According to LAK ΔSCF on r²SCAN geometries, an O atom (neighbours In at 2.08 Å (which has 5 O), In at 2.14 Å (6 O), In at 2.18 Å (6 O), In at 2.41 Å (6 O)) in In$_2$O$_3$ in the amorphous phase (defect-free, quenched sample 1) (remark: not checked against measurements; a learned potential made the glass) has an O 1s BE shift vs. mean O BE of the defect-free film of 0.78 eV.